DFT results

CaCu$_{2}$VS$_{4}$ [I$\bar{4}$2m], at 3 GPa; DFT (PBEsol); D(E) averaged from about 0.2 eV below to about 0.2 eV above E$_{F}$: 0.459 states/eV per atom; spin polarisation in the vicinity of the Fermi level: 99.97 %; highest spin magnetic moment among all atomic sites: 1.005 Bohr magnetons
TaPCl [Cm]; vdW-DF-C09; D(E) averaged from about 0.2 eV below to about 0.2 eV above E$_{F}$: 0.369 states/eV per atom
Re$_{5}$Fe [Cmmm], on the lattice of Mn5Fe; DFT (r2SCAN) (remark: doubtful: two programs disagree under PBEsol); D(E) averaged from about 0.2 eV below to about 0.2 eV above E$_{F}$: 0.886 states/eV per atom
Cr7Al [I4/mmm]; DFT (PBEsol); D(E) averaged from about 0.2 eV below to about 0.2 eV above E$_{F}$: 0.760 states/eV per atom; Hill-averaged shear modulus G$_{H}$: 116.1 GPa; E$_{Hill}$: 301.6 GPa; C$_{11}$: 405.7 GPa; C$_{12}$: 177.8 GPa; C$_{13}$: 173.4 GPa
Y$_{3}$Mg$_{4}$Al$_{2}$ [C2/m]; DFT (PBEsol); D(E) averaged from about 0.2 eV below to about 0.2 eV above E$_{F}$: 0.637 states/eV per atom
Co3CuNi4 [Cm], +1.5% biaxial strain in the (001) plane; hybrid DFT (HSE06) (remark: doubtful: the cells may be in different spin or electronic states, so their differences needn't come from the stated change); D(E) averaged from about 0.2 eV below to about 0.2 eV above E$_{F}$: 0.251 states/eV per atom; spin polarisation in the vicinity of the Fermi level: -17.92 %; highest spin magnetic moment among all atomic sites: 2.205 Bohr magnetons
Y$_{2}$Pt$_{3}$PdAl$_{2}$ [P3m1], -1.5% uniaxial strain along [0001]; vdW-DF2; D(E) averaged from about 0.2 eV below to about 0.2 eV above E$_{F}$: 0.523 states/eV per atom; E(ε) − E(0): 1.286 meV/atom; σ (uniaxial, tension positive): -1.365 GPa
BaGd$_{2}$NiO$_{5}$ [Immm]; DFT (PBEsol); D(E) averaged from about 0.2 eV below to about 0.2 eV above E$_{F}$: 0.293 states/eV per atom; spin polarisation in the vicinity of the Fermi level: -62.76 %; highest spin magnetic moment among all atomic sites: 6.771 Bohr magnetons
Hf3GaC [Pm-3m]; r2SCAN+SOC; D(E) averaged from about 0.2 eV below to about 0.2 eV above E$_{F}$: 0.455 states/eV per atom
MnPd2 [C2/m]; DFT (PBEsol); D(E) averaged from about 0.2 eV below to about 0.2 eV above E$_{F}$: 0.518 states/eV per atom; highest spin magnetic moment among all atomic sites: 3.746 Bohr magnetons [experiment: MnPd2 (orthorhombic, Pnma): ordered moment 4 μB (powder, for Mn, sample with 32 at% Mn, neutron diffraction)]
CrWP8 [C2]; DFT (LDA); D(E) averaged from about 0.2 eV below to about 0.2 eV above E$_{F}$: 0.181 states/eV per atom
NpAl2 [Fd-3m]; HSEsol; D(E) averaged from about 0.2 eV below to about 0.2 eV above E$_{F}$: 0.417 states/eV per atom; spin polarisation in the vicinity of the Fermi level: 6.91 %; highest spin magnetic moment among all atomic sites: 3.861 Bohr magnetons [experiment: ordered moment 1.5 μB (cubic Laves phase (MgCu2 type), for Np, neutron diffraction or Mössbauer)]
Ni2Se3 [R-3m]; r2SCAN+rVV10; D(E) averaged from about 0.2 eV below to about 0.2 eV above E$_{F}$: 0.419 states/eV per atom
TiMoTaC$_{3}$ [P3m1], -3% uniaxial strain along [0001]; DFT (PBEsol); D(E) averaged from about 0.2 eV below to about 0.2 eV above E$_{F}$: 0.391 states/eV per atom; E(ε) − E(0): 12.91 meV/atom; σ (uniaxial, tension positive): -13.18 GPa
B2 MnPd, +2.4% biaxial strain in the (001) plane, other dimensions held; PBEsol+SOC (remark: not the ground state); D(E) averaged from about 0.2 eV below to about 0.2 eV above E$_{F}$: 0.553 states/eV per atom; highest spin magnetic moment among all atomic sites: 3.928 Bohr magnetons; largest absolute orbital contribution to an atom's magnetic moment: 0.026 Bohr magnetons [experiment: unstrained MnPd (CuAuI type, P4/mmm): ordered moment 4.4 μB (for Mn, 298 K, neutron diffraction)]
BiHfMg$_2$O$_6$ [R3, rhombohedral], (0001) in-plane biaxial strain of -1.2%; TASK; D(E) averaged from about 0.2 eV below to about 0.2 eV above E$_{F}$: 0.482 states/eV per atom
Mn2FeCoC4 [I-4], -2.4% uniaxial strain along [001]; hybrid DFT (HSE06); D(E) averaged from about 0.2 eV below to about 0.2 eV above E$_{F}$: 0.242 states/eV per atom; spin polarisation in the vicinity of the Fermi level: 16.78 %; highest spin magnetic moment among all atomic sites: 2.840 Bohr magnetons
Nb$_{2}$Co$_{3}$Al$_{3}$ [P4mm], +2.25% uniaxial strain along [110], other dimensions held; DFT (PBEsol); D(E) averaged from about 0.2 eV below to about 0.2 eV above E$_{F}$: 0.717 states/eV per atom; E(ε) − E(0): 6.228 meV/atom; σ (uniaxial, tension positive): 6.776 GPa
IrPt [R$\bar{3}$m]; DFT (PBEsol); D(E) averaged from about 0.2 eV below to about 0.2 eV above E$_{F}$: 1.314 states/eV per atom; avg. Fermi velocity v$_{F}$: 4.906 10⁵ m/s; Hill-averaged shear modulus G$_{H}$: 146.9 GPa; E$_{Hill}$: 385.0 GPa; relative total energy (I41/amd phase taken as zero): 16.80 meV/atom; polycrystalline Poisson's ratio ν (Hill average): 0.311
D019 Ni$_{3}$In, at 16 GPa; DFT (LDA); D(E) averaged from about 0.2 eV below to about 0.2 eV above E$_{F}$: 1.276 states/eV per atom; spin polarisation in the vicinity of the Fermi level: -13.56 %; highest spin magnetic moment among all atomic sites: 0.080 Bohr magnetons
Sc3BiSe2 [Immm], on the lattice of Sc3BiTe2; DFT (PBEsol); D(E) averaged from about 0.2 eV below to about 0.2 eV above E$_{F}$: 0.672 states/eV per atom
1T-NbSe$_{2}$, -2.4% uniaxial strain along [11-20]; rVV10; D(E) averaged from about 0.2 eV below to about 0.2 eV above E$_{F}$: 0.601 states/eV per atom; avg. Fermi velocity v$_{F}$: 4.568 10⁵ m/s; E(ε) − E(0): 4.532 meV/atom; σ (uniaxial, tension positive): -2.834 GPa
Ge$_{7}$C [P$\bar{4}$3m], +0.8% biaxial strain in the (111) plane; TPSS; D(E) averaged from about 0.2 eV below to about 0.2 eV above E$_{F}$: 0.086 states/eV per atom
Ta$_{4}$V [I4/m]; optB86b-vdW; D(E) averaged from about 0.2 eV below to about 0.2 eV above E$_{F}$: 1.488 states/eV per atom